Simulation summary

Within r2SCAN on HSE06 geometries, Cu_{Ti} in rutile titanium dioxide (charge +2, spin 5/2, about C1 symmetry) (remark: a lower, rearranged state exists) is found to have a total spin population on the Cu atoms of 1.03 electrons, a total spin population on the O atoms of 4.12 electrons and a total spin population on the Ti atoms of -0.15 electrons.